Simulation summary

NpLi4O5 in No. 87
functional: DFT-PBEsol
bulk modulus: 89 GPa